Calculated properties

With r2SCAN meta-GGA, we obtain for an isolated 1.75 nm thick (100) slab of cubic CoSi (cobalt monosilicide) (P2_13) (32 atomic layers, both faces Co/Si-terminated and cut 0.87 Å above the next Co/Si layer, with 5.2 F atoms/nm² adsorbed in an ordered layer on the top face, 300 K, current along the more conductive in-plane <100> axis, by projection on atomic spheres) (remark: magnetic here, unlike the bulk, perhaps spuriously; functionals differ widely on its moments) a share of the ballistic conductance (on the adsorbed F) of 0.2 %, a share of the ballistic conductance (layer 1 from the top, Co) of 10.6 %, a share of the ballistic conductance (layer 2 from the top, Si) of 0.3 %, a share of the ballistic conductance (layer 3 from the top, Si) of 1.6 %, a share of the ballistic conductance (layer 4 from the top, Co) of 7.7 % and a share of the ballistic conductance (layer 5 from the top, Co) of 6.0 %.
With r2SCAN meta-GGA, we obtain for an isolated 2.83 nm thick (001) slab of tetragonal Os2Al3 (I4/mmm) (20 atomic layers, both faces Al-terminated and cut 1.26 Å above the next Os layer, 300 K, current along [010], by projection on atomic spheres) a share of the ballistic conductance (layer 7 from the top, Os) of 12.5 %, a share of the ballistic conductance (layer 8 from the top, Al) of 0.5 %, a share of the ballistic conductance (layer 9 from the top, Os) of 13.2 % and a share of the ballistic conductance (layer 10 from the top, Al) of 1.1 %.